We ran the Boltzmann equation for a metal (r2SCAN, scaled by Ziman's formula, with PBEsol's spin-orbit correction) on Sc2SbS [P63/mmc] (spin-orbit: if heavy) and found that its phonon-limited resistivity at 77 K from the Ziman formula (r2SCAN, including any spin-orbit correction) is 5.22 μΩ·cm.
We ran the Boltzmann equation for a metal (r2SCAN, scaled by Ziman's formula, with PBEsol's spin-orbit correction) on Mo2Hf2C3 [C2/m] and found that its phonon-limited resistivity at 77 K from the Ziman formula (r2SCAN, including any spin-orbit correction) is 3.25 μΩ·cm.
We ran the Boltzmann equation for a metal (r2SCAN, scaled by Ziman's formula, with PBEsol's spin-orbit correction) on PbLaBa [I4/mmm] and found that its phonon-limited resistivity at 77 K from the Ziman formula (r2SCAN, including any spin-orbit correction) is 66.65 μΩ·cm.
We ran the Boltzmann equation for a metal (r2SCAN, scaled by Ziman's formula, with PBEsol's spin-orbit correction) on ZnZrHf2N [Cmcm] and found that its phonon-limited resistivity at 77 K from the Ziman formula (r2SCAN, including any spin-orbit correction) is 7.61 μΩ·cm.
We ran the Boltzmann equation for a metal (r2SCAN, scaled by Ziman's formula, with PBEsol's spin-orbit correction) on OsMg3Sc2 [P4/mmm] and found that its phonon-limited resistivity at 77 K from the Ziman formula (r2SCAN, including any spin-orbit correction) is 1.32 μΩ·cm.
When ZrHfC [C2/m] is calculated with the Boltzmann equation for a metal (r2SCAN, scaled by Ziman's formula, with PBEsol's spin-orbit correction), the phonon-limited resistivity at 77 K from the Ziman formula (r2SCAN, including any spin-orbit correction) is 4.23 μΩ·cm.
When Zr3Te2 [I4/mmm] is calculated with the Boltzmann equation for a metal (r2SCAN, scaled by Ziman's formula, with PBEsol's spin-orbit correction), the phonon-limited resistivity at 77 K from the Ziman formula (r2SCAN, including any spin-orbit correction) is 9.79 μΩ·cm.
We ran the Boltzmann equation for a metal (r2SCAN, scaled by Ziman's formula, with PBEsol's spin-orbit correction) on Au3Pd [I4/mmm] and found that its phonon-limited resistivity at 77 K from the Ziman formula (r2SCAN, including any spin-orbit correction) is 0.55 μΩ·cm.
When Ta3ZrC4 [R-3m] (spin-orbit: if heavy) is calculated with the Boltzmann equation for a metal (r2SCAN, scaled by Ziman's formula, with PBEsol's spin-orbit correction), the phonon-limited resistivity at 77 K from the Ziman formula (r2SCAN, including any spin-orbit correction) is 3.88 μΩ·cm.
When Pb5Te6 [C2/m] is calculated with the Boltzmann equation for a metal (r2SCAN, scaled by Ziman's formula, with PBEsol's spin-orbit correction), the phonon-limited resistivity at 77 K from the Ziman formula (r2SCAN, including any spin-orbit correction) is 62.62 μΩ·cm.
When antiperovskite TlCa3N is calculated with the Boltzmann equation for a metal (r2SCAN, scaled by Ziman's formula, with PBEsol's spin-orbit correction), the phonon-limited resistivity at 77 K from the Ziman formula (r2SCAN, including any spin-orbit correction) is 9.04 μΩ·cm.
We ran the Boltzmann equation for a metal (r2SCAN, scaled by Ziman's formula, with PBEsol's spin-orbit correction) on Au3YCa2 [Cmcm] (spin-orbit: if heavy) and found that its phonon-limited resistivity at 77 K from the Ziman formula (r2SCAN, including any spin-orbit correction) is 4.87 μΩ·cm.
When Sn2InS4 [R-3m] (spin-orbit: if heavy) is calculated with the Boltzmann equation for a metal (r2SCAN, scaled by Ziman's formula, with PBEsol's spin-orbit correction), the phonon-limited resistivity at 77 K from the Ziman formula (r2SCAN, including any spin-orbit correction) is 20.29 μΩ·cm.
When Sn2RhCa [Cmcm] is calculated with the Boltzmann equation for a metal (r2SCAN, scaled by Ziman's formula, with PBEsol's spin-orbit correction), the phonon-limited resistivity at 77 K from the Ziman formula (r2SCAN, including any spin-orbit correction) is 3.79 μΩ·cm.
We ran the Boltzmann equation for a metal (r2SCAN, scaled by Ziman's formula, with PBEsol's spin-orbit correction) on Sc5Sb4Te [Immm] and found that its phonon-limited resistivity at 77 K from the Ziman formula (r2SCAN, including any spin-orbit correction) is 2.97 μΩ·cm.
When Ru5TaSc4 [P4/mmm] is calculated with the Boltzmann equation for a metal (r2SCAN, scaled by Ziman's formula, with PBEsol's spin-orbit correction), the phonon-limited resistivity at 77 K from the Ziman formula (r2SCAN, including any spin-orbit correction) is 1.03 μΩ·cm.
We ran the Boltzmann equation for a metal (r2SCAN, scaled by Ziman's formula, with PBEsol's spin-orbit correction) on Ga2PdLu [Cmcm] and found that its phonon-limited resistivity at 77 K from the Ziman formula (r2SCAN, including any spin-orbit correction) is 3.87 μΩ·cm.
We ran the Boltzmann equation for a metal (r2SCAN, scaled by Ziman's formula, with PBEsol's spin-orbit correction) on In2AuY [Cmcm] (spin-orbit: if heavy) and found that its phonon-limited resistivity at 77 K from the Ziman formula (r2SCAN, including any spin-orbit correction) is 8.52 μΩ·cm.
We ran the Boltzmann equation for a metal (r2SCAN, scaled by Ziman's formula, with PBEsol's spin-orbit correction) on Sn2Zr5C3 [R-3m] and found that its phonon-limited resistivity at 77 K from the Ziman formula (r2SCAN, including any spin-orbit correction) is 2.49 μΩ·cm.
We ran the Boltzmann equation for a metal (r2SCAN, scaled by Ziman's formula, with PBEsol's spin-orbit correction) on AlHf3N2 [P63/mmc] (spin-orbit: if heavy) and found that its phonon-limited resistivity at 77 K from the Ziman formula (r2SCAN, including any spin-orbit correction) is 6.89 μΩ·cm.
When Mo5Ta3 [P4/mmm] (spin-orbit: if heavy) is calculated with the Boltzmann equation for a metal (r2SCAN, scaled by Ziman's formula, with PBEsol's spin-orbit correction), the phonon-limited resistivity at 77 K from the Ziman formula (r2SCAN, including any spin-orbit correction) is 0.71 μΩ·cm.
We ran the Boltzmann equation for a metal (r2SCAN, scaled by Ziman's formula, with PBEsol's spin-orbit correction) on In3SbTe2 [Immm] and found that its phonon-limited resistivity at 77 K from the Ziman formula (r2SCAN, including any spin-orbit correction) is 3.88 μΩ·cm.
When Sc3Te2Se2 [C2/m] is calculated with the Boltzmann equation for a metal (r2SCAN, scaled by Ziman's formula, with PBEsol's spin-orbit correction), the phonon-limited resistivity at 77 K from the Ziman formula (r2SCAN, including any spin-orbit correction) is 8.01 μΩ·cm.
When Pt7Mg [Fm-3m] is calculated with the Boltzmann equation for a metal (r2SCAN, scaled by Ziman's formula, with PBEsol's spin-orbit correction), the phonon-limited resistivity at 77 K from the Ziman formula (r2SCAN, including any spin-orbit correction) is 3.26 μΩ·cm.